Calculated properties

BN (F4̄3m, No. 216), vanadium substituting for B, charge -1, spin 3/2, about C3v symmetry, nucleus: B with 4 N at 1.51 to 1.59 Å, 2.6 Å from the atom with the most spin, mean of 6 alike by r2SCAN on HSE06 geometries => quadrupole coupling eQVzz/h of ¹¹B -0.47 MHz, net spin on the atom (in its Voronoi cell) 0.019 electrons